{"compound": "Ga₂AlBN₄", "space_group": "Pm", "method": "PBEsol", "conduction-band effective mass [m_e]": 0.36}